r2SCAN + SOC run on UO2F2 (R-3m), holes finished: Seebeck coefficient S at T = 600 K and doping concentration 1e+18 cm⁻³ = 752 μV/K, Seebeck coefficient S at T = 600 K and doping concentration 1e+19 cm⁻³ = 554 μV/K, Seebeck coefficient S at T = 600 K and doping concentration 1e+20 cm⁻³ = 357 μV/K, Seebeck coefficient S at T = 600 K and doping concentration 1e+21 cm⁻³ = 171 μV/K